| Formula | Symmetry | Method | Remark | Mixing energy relative to TaCoNi2 and TaFeNi2 in the I4/mmm structure [meV/atom] |
|---|---|---|---|---|
| Ta2FeCoNi4 | Cmmm | LDA | doubtful: it includes the strain energy of another functional's geometry | 6.991 |